{"compound": "Ta2Sb2S7", "space_group": "Imm2", "system": "at 600 K", "method": "r2SCAN+rVV10", "lattice thermal conductivity within one 100 nm grain (a) [W/(m K)]": 2.2, "lattice thermal conductivity within one 100 nm grain (b) [W/(m K)]": 0.78, "lattice thermal conductivity within one 100 nm grain (c) [W/(m K)]": 0.29}
{"compound": "SrMgBiF", "space_group": "P4/nmm", "system": "at 300 K", "method": "r2SCAN+rVV10", "lattice thermal conductivity within one 100 nm grain (a) [W/(m K)]": 2.5, "lattice thermal conductivity within one 100 nm grain (b) [W/(m K)]": 2.5, "lattice thermal conductivity within one 100 nm grain (c) [W/(m K)]": 1.3}
{"compound": "Ba2TiSe4", "space_group": "P2_1/m", "system": "at 600 K", "method": "r2SCAN+rVV10", "lattice thermal conductivity within one 100 nm grain (a) [W/(m K)]": 0.40, "lattice thermal conductivity within one 100 nm grain (b) [W/(m K)]": 0.42, "lattice thermal conductivity within one 100 nm grain (c) [W/(m K)]": 0.48}
{"compound": "Li2GeF6", "space_group": "P321", "system": "at 300 K", "method": "r²SCAN", "lattice thermal conductivity within one 100 nm grain (a) [W/(m K)]": 2.0, "lattice thermal conductivity within one 100 nm grain (b) [W/(m K)]": 2.0, "lattice thermal conductivity within one 100 nm grain (c) [W/(m K)]": 2.0}
{"compound": "strontium sulphite", "space_group": "P2_1/m", "system": "at 600 K", "method": "r²SCAN", "lattice thermal conductivity within one 100 nm grain (a) [W/(m K)]": 1.4, "lattice thermal conductivity within one 100 nm grain (b) [W/(m K)]": 1.2, "lattice thermal conductivity within one 100 nm grain (c) [W/(m K)]": 1.0}
{"compound": "Sr3ZnCoO6", "space_group": "C2/c", "system": "at 600 K", "method": "r2SCAN+U", "lattice thermal conductivity within one 100 nm grain (a) [W/(m K)]": 2.2, "lattice thermal conductivity within one 100 nm grain (b) [W/(m K)]": 1.6, "lattice thermal conductivity within one 100 nm grain (c) [W/(m K)]": 1.9}
{"compound": "Sr2Ga2O5", "space_group": "Pbca", "system": "at 600 K", "method": "r²SCAN", "lattice thermal conductivity within one 100 nm grain (a) [W/(m K)]": 1.2, "lattice thermal conductivity within one 100 nm grain (b) [W/(m K)]": 1.1, "lattice thermal conductivity within one 100 nm grain (c) [W/(m K)]": 1.5}
{"compound": "LaAgTe2", "space_group": "P2_1/c", "system": "at 300 K", "method": "r2SCAN+rVV10", "lattice thermal conductivity within one 100 nm grain (a) [W/(m K)]": 0.58, "lattice thermal conductivity within one 100 nm grain (b) [W/(m K)]": 0.90, "lattice thermal conductivity within one 100 nm grain (c) [W/(m K)]": 0.80}